compound; case; functional; remark; result
pristine m-HfO₂(001); ordered monolayer of the sulfonic acid C18H38O3S (R-SO3H → RSO3* + H*, R = octadecyl, H* on a surface anion); r2SCAN+rVV10 on rev-vdW-DF2 geometries; "this kind of calculation missed its lab check; at one density or more, includes a rearrangement of the surface"; packing density with the lowest energy per molecule (out of 2.53 and 3.79) 2.53 molecules/nm²
bare Mo(110); ordered monolayer of the phosphonic acid C11H25O4P (R-PO(OH)2 → RPO3H* + ½ H2, R = 11-hydroxyundecyl); rev-vdW-DF2; this kind of calculation missed its lab check; packing density with the lowest energy per molecule (out of 3.58, 4.09 and 4.77) 4.77 molecules/nm²
clean Cu(100); ordered monolayer of the phosphonic acid C8H19O3P (R-PO(OH)2 → RPO3H* + ½ H2, R = octyl); optB88-vdW on rev-vdW-DF2 geometries; "this kind of calculation missed its lab check; at one density or more, a proton has passed between the heads, so the equation gives their average form"; packing density with the lowest energy per molecule (out of 3.94, 4.51 and 5.26) 4.51 molecules/nm²
hydroxylated α-cristobalite SiO₂(101) with 4.9 OH/nm² as single silanols; ordered monolayer of the silanetriol C12H25F3O3Si (O-H* + R-Si(OH)3 → O-Si(OH)2R* + H2O, R = 12,12,12-trifluorododecyl); optB88-vdW on rev-vdW-DF2 geometries; "this kind of calculation missed its lab check; the silanes aren't cross-linked"; packing density with the lowest energy per molecule (out of 2.45 and 4.9) 4.90 molecules/nm²
clean α-Al₂O₃(0001) surface; ordered monolayer of the alcohol C10H5F17O (R-OH → RO* + H*, R = 1H,1H,2H,2H-perfluorodecyl, H* on a surface anion); r2SCAN+rVV10 on rev-vdW-DF2 geometries; "this kind of calculation missed its lab check; at one density or more, a surface atom has sunk, which raises the work function, and another form may be as low"; packing density with the lowest energy per molecule (out of 2.04, 2.56 and 3.41) 2.04 molecules/nm²
clean Ru(0001); ordered monolayer of the alkyne C20H38 (R-C≡CH → RCC* + ½ H2, R = octadecyl); rev-vdW-DF2; this kind of calculation missed its lab check; packing density with the lowest energy per molecule (out of 3.97, 4.54 and 5.29) 3.97 molecules/nm²
bare (111) surface of Cu₂O; ordered monolayer of the alcohol C8H18O (R-OH → RO* + H*, R = octyl, H* on a surface anion); r2SCAN+rVV10 on rev-vdW-DF2 geometries; "this kind of calculation missed its lab check; a non-stoichiometric surface may be more stable; at one density or more, not every molecule is bonded to the surface; at one density or more, protons moved, so the layer isn't quite the equation's product; at one density or more, includes a rearrangement of the surface"; packing density with the lowest energy per molecule (out of 3.23 and 4.84) 3.23 molecules/nm²